spin-polarised G0W0@HSE06 (with PBE+U's spin-orbit coupling added) predicts that ZnNiF₄ (Cmmm) (start: HSE06) has a HSE06+G0W0 band gap with spin-orbit coupling of 7.69 eV, an energy separation between spin-up and spin-down conduction band minima from one-shot GW on HSE06 with spin-orbit interaction of 0.00 eV and a separation between the CBM and the lowest empty d state in spin-orbit-corrected one-shot GW starting from HSE06 of 1.46 eV.
spin-polarised G0W0@HSE06 (with PBEsol+U's spin-orbit coupling added) gives rhombohedral lanthanum cobalt manganite (start: HSE06) a HSE06+G0W0 band gap with spin-orbit coupling of 2.62 eV, an energy separation between spin-up and spin-down conduction band minima from one-shot GW on HSE06 with spin-orbit interaction of 0.42 eV and a separation between the CBM and the lowest empty d state in spin-orbit-corrected one-shot GW starting from HSE06 of 0.00 eV.
spin-polarised G0W0@HSE06 (with PBE+U's spin-orbit coupling added) predicts that NiMn2O4 (Imma) (start: HSE06) has a HSE06+G0W0 band gap with spin-orbit coupling of 1.81 eV, an energy separation between spin-up and spin-down conduction band minima from one-shot GW on HSE06 with spin-orbit interaction of 0.91 eV and a separation between the CBM and the lowest empty d state in spin-orbit-corrected one-shot GW starting from HSE06 of 0.00 eV.
spin-polarised G0W0@HSE06 (with PBE+U's spin-orbit coupling added) predicts that rutile cobalt fluoride (start: HSE06) has a HSE06+G0W0 band gap with spin-orbit coupling of 6.99 eV, an energy separation between spin-up and spin-down conduction band minima from one-shot GW on HSE06 with spin-orbit interaction of 0.00 eV and a separation between the CBM and the lowest empty d state in spin-orbit-corrected one-shot GW starting from HSE06 of 0.82 eV.
spin-polarised G0W0@HSE06 (with PBE+U's spin-orbit coupling added) gives ZnMnSe₂ (P-4m2) (start: HSE06) a HSE06+G0W0 band gap with spin-orbit coupling of 3.32 eV, an energy separation between spin-up and spin-down conduction band minima from one-shot GW on HSE06 with spin-orbit interaction of 0.00 eV and a separation between the CBM and the lowest empty d state in spin-orbit-corrected one-shot GW starting from HSE06 of 0.56 eV.
spin-polarised G0W0@HSE06 (with PBE+U's spin-orbit coupling added) gives CdCrF4 (I4/mcm) (start: HSE06) a HSE06+G0W0 band gap with spin-orbit coupling of 4.46 eV, an energy separation between spin-up and spin-down conduction band minima from one-shot GW on HSE06 with spin-orbit interaction of 0.09 eV and a separation between the CBM and the lowest empty d state in spin-orbit-corrected one-shot GW starting from HSE06 of 2.50 eV.
spin-polarised G0W0@HSE06 (with PBE+U's spin-orbit coupling added) predicts that tetragonal MnV₂O₄ (I4₁/amd) (start: HSE06) has a HSE06+G0W0 band gap with spin-orbit coupling of 3.06 eV, an energy separation between spin-up and spin-down conduction band minima from one-shot GW on HSE06 with spin-orbit interaction of 0.13 eV and a separation between the CBM and the lowest empty d state in spin-orbit-corrected one-shot GW starting from HSE06 of 0.00 eV.
spin-polarised G0W0@HSE06 (with PBE+U's spin-orbit coupling added) gives Zn2FeO3 (Cmc21) (start: HSE06) a HSE06+G0W0 band gap with spin-orbit coupling of 1.32 eV, an energy separation between spin-up and spin-down conduction band minima from one-shot GW on HSE06 with spin-orbit interaction of 0.00 eV and a separation between the CBM and the lowest empty d state in spin-orbit-corrected one-shot GW starting from HSE06 of 3.26 eV.
spin-polarised G0W0@HSE06 (with PBE+U's spin-orbit coupling added) predicts that Co₃F₈ (C2/m) (start: HSE06) has a HSE06+G0W0 band gap with spin-orbit coupling of 3.79 eV, an energy separation between spin-up and spin-down conduction band minima from one-shot GW on HSE06 with spin-orbit interaction of 3.46 eV and a separation between the CBM and the lowest empty d state in spin-orbit-corrected one-shot GW starting from HSE06 of 0.00 eV.
spin-polarised G0W0@HSE06 (with PBE+U's spin-orbit coupling added) gives cubic rubidium manganese fluoride (start: HSE06) a HSE06+G0W0 band gap with spin-orbit coupling of 7.83 eV, an energy separation between spin-up and spin-down conduction band minima from one-shot GW on HSE06 with spin-orbit interaction of 0.00 eV and a separation between the CBM and the lowest empty d state in spin-orbit-corrected one-shot GW starting from HSE06 of 2.60 eV.
spin-polarised G0W0@HSE06 (with PBE+U's spin-orbit coupling added) gives MgCoFe₄O₈ (F-43m) (start: HSE06) a HSE06+G0W0 band gap with spin-orbit coupling of 2.58 eV, an energy separation between spin-up and spin-down conduction band minima from one-shot GW on HSE06 with spin-orbit interaction of 2.18 eV and a separation between the CBM and the lowest empty d state in spin-orbit-corrected one-shot GW starting from HSE06 of 0.00 eV.
spin-polarised G0W0@HSE06 (with PBE+U's spin-orbit coupling added) predicts that MnScO₃ (Cc) (start: HSE06) has a HSE06+G0W0 band gap with spin-orbit coupling of 2.34 eV, an energy separation between spin-up and spin-down conduction band minima from one-shot GW on HSE06 with spin-orbit interaction of 1.81 eV and a separation between the CBM and the lowest empty d state in spin-orbit-corrected one-shot GW starting from HSE06 of 0.00 eV.
spin-polarised G0W0@HSE06 (with PBE+U's spin-orbit coupling added) gives ZnNi₂O₃ (P-3m1) (start: HSE06) a HSE06+G0W0 band gap with spin-orbit coupling of 4.29 eV, an energy separation between spin-up and spin-down conduction band minima from one-shot GW on HSE06 with spin-orbit interaction of 0.00 eV and a separation between the CBM and the lowest empty d state in spin-orbit-corrected one-shot GW starting from HSE06 of 1.26 eV.
spin-polarised G0W0@HSE06 (with PBE+U's spin-orbit coupling added) gives AgCoF₃ (R-3c) (start: HSE06) a HSE06+G0W0 band gap with spin-orbit coupling of 4.56 eV, an energy separation between spin-up and spin-down conduction band minima from one-shot GW on HSE06 with spin-orbit interaction of 0.00 eV and a separation between the CBM and the lowest empty d state in spin-orbit-corrected one-shot GW starting from HSE06 of 3.01 eV.
spin-polarised G0W0@HSE06 (with PBEsol+U's spin-orbit coupling added) gives Mn₂Ge₃O₈ (C2/m) (start: HSE06) a HSE06+G0W0 band gap with spin-orbit coupling of 4.56 eV, an energy separation between spin-up and spin-down conduction band minima from one-shot GW on HSE06 with spin-orbit interaction of 0.00 eV and a separation between the CBM and the lowest empty d state in spin-orbit-corrected one-shot GW starting from HSE06 of 2.79 eV.
spin-polarised G0W0@HSE06 (with PBEsol+U's spin-orbit coupling added) gives rock-salt MnO (Fm-3m) (start: HSE06) a HSE06+G0W0 band gap with spin-orbit coupling of 3.64 eV, an energy separation between spin-up and spin-down conduction band minima from one-shot GW on HSE06 with spin-orbit interaction of 0.00 eV and a separation between the CBM and the lowest empty d state in spin-orbit-corrected one-shot GW starting from HSE06 of 2.06 eV.
spin-polarised G0W0@HSE06 (with PBEsol+U's spin-orbit coupling added) predicts that MgFeO₂ (I4₁/a) (start: HSE06) has a HSE06+G0W0 band gap with spin-orbit coupling of 3.12 eV, an energy separation between spin-up and spin-down conduction band minima from one-shot GW on HSE06 with spin-orbit interaction of 0.00 eV and a separation between the CBM and the lowest empty d state in spin-orbit-corrected one-shot GW starting from HSE06 of 0.00 eV.
spin-polarised G0W0@HSE06 (with PBEsol+U's spin-orbit coupling added) gives RbCoO₂ (I-42d) (start: HSE06) a HSE06+G0W0 band gap with spin-orbit coupling of 3.25 eV, an energy separation between spin-up and spin-down conduction band minima from one-shot GW on HSE06 with spin-orbit interaction of 0.00 eV and a separation between the CBM and the lowest empty d state in spin-orbit-corrected one-shot GW starting from HSE06 of 0.00 eV.
spin-polarised G0W0@HSE06 (with PBE+U's spin-orbit coupling added) gives ZnMnO2 (I-42d) (start: HSE06) a HSE06+G0W0 band gap with spin-orbit coupling of 2.95 eV and an energy separation between spin-up and spin-down conduction band minima from one-shot GW on HSE06 with spin-orbit interaction of 0.00 eV.
spin-polarised G0W0@HSE06 (with PBE+U's spin-orbit coupling added) predicts that iron(II) fluoride (C2/m) (start: HSE06) has a HSE06+G0W0 band gap with spin-orbit coupling of 5.27 eV, an energy separation between spin-up and spin-down conduction band minima from one-shot GW on HSE06 with spin-orbit interaction of 0.73 eV and a separation between the CBM and the lowest empty d state in spin-orbit-corrected one-shot GW starting from HSE06 of 1.67 eV.